First-principles data

lanthanum aluminum carbide La<sub>3</sub>AlC (#221) by r2SCAN => density of states within about 0.4 eV of the Fermi level 0.640 states/eV per atom
cobalt nickel palladium silicide CoNiPd<sub>2</sub>Si<sub>8</sub> (#47) by LAK => density of states within about 0.4 eV of the Fermi level 0.224 states/eV per atom